VPd2Ag (space group No. 123) was studied in rVV10, where its density of states within about 0.4 eV of the Fermi energy equals 0.882 states/eV per atom. Within PBEsol, gadolinium-site yttrium (site 2 of 2) in hexagonal GdInO3 (1 in 6) is found to have a net spin magnetization integrated over the cell of 35 Bohr magnetons and a largest single-site spin moment (m_max) of 6.869 Bohr magnetons. Within HSEsol, a Ti2MoGe2Si4(001) slab (space group No. 21) (6.5 Å film) is found to have a density of states within about 0.2 eV of the Fermi energy of 0.641 states/eV per atom. A neutral P-on-Ga antisite (site 5 of 8) in Ga8P3As5 (space group R3m) (48-atom cell) was studied in r2SCAN, where its calculated largest gap near EF equals 0.389 eV and its calculated gap between the highest occupied and lowest unoccupied levels equals 0.389 eV. Nickel-site aluminum (site 1 of 2) in α-NiMoO4 (1 in 4) was studied in LDA+SOC, where its net spin magnetization integrated over the cell equals 4.991 Bohr magnetons, its largest single-site spin moment (m_max) equals 1.360 Bohr magnetons and its maximum on-site orbital magnetic moment (absolute value) equals 0.150 Bohr magnetons. Mg4Zr4Pd7Pt (space group Cm) was studied in HSE06, where its formation energy equals -0.82 eV atom⁻¹. Nitrogen-site selenium (5-fold site) in Ta4N5 (space group No. 87) (1 in 20) was studied in r2SCAN, where its substitution energy equals 4.31 eV. Bi substituting for Sn (site 6 of 7) in Sn7Ge2Si5 (space group Imm2) (1 in 14) was studied in WC, where its density of states within about 0.4 eV of the Fermi energy equals 0.210 states/eV per atom. Co3Cu4Al (space group P3m1) was studied in PET-OMat-S (machine-learned potential), where its elastic stiffness c44 equals 53.16 GPa and its Poisson's ratio (Voigt–Reuss–Hill average) equals 0.326. Within r2SCAN, Mn substituting for Mg in MgCu5 (space group P6/mmm) (1 in 6) is found to have a length of lattice vector a of 4.798 Å, a c-axis length of 4.069 Å, a ⟨dNN⟩ (dopant site, 6-fold coordination) of 2.733 Å and a lattice volume change on a per-atom basis of -0.376 %. Within GAM, gallium-site ruthenium in InGaAl2P4 (space group No. 25) (1 in 4) (remark: doubtful: it includes the strain energy of another functional's geometry) is found to have a substitution energy of 2.18 eV. a ScRhPtSn(100) slab (space group No. 119) (4.2 Å film) was studied in r2SCAN, where its average nearest-neighbor distance equals 2.524 Å, its slab thickness d between the centres of the outermost atoms equals 2.585 Å and its minimum atomic pair distance r_min equals 2.364 Å.